DFT results

Compound & System & Theory & Remark & Reaction energy relative to isolated adsorbed species, without coadsorbate interactions [eV] \\
\hline
reaction MoO(acac)2(OH)* → MoO(acac)2* + OH* on Mo(110) & acac: acetylacetonate & optB88-vdW//rev-vdW-DF2 & this method puts whole depositions too far uphill & -0.80 \\
reaction Ru(C6H6)(tmm)* → Ru(CH2C(CH)CH2)(C6H6)* + H* on Ru(0001) & tmm: trimethylenemethane & RPBE//rev-vdW-DF2 & this method puts whole depositions too far uphill & -2.11 \\